DFT results

We ran r²SCAN+rVV10 on a neutral Te atom on As's site in clean InAs (110) (1.57 nm² cell) and found that its net atomic charge of Te from Bader analysis, top layer is -0.62 e, its Bader partial charge on tellurium in the 2nd atomic layer is -0.66 e, its Bader charge of the Te atom in the third atomic layer is -0.68 e, its Bader charge of Te in layer 4 is -0.67 e and its Bader atomic charge of Te in layer 6 is -0.67 e.